Calculated properties

We ran r²SCAN on W2Rh4Pt3 intermetallic (No. 12) and found that its DOS at the Fermi level is 0.89 per eV per atom.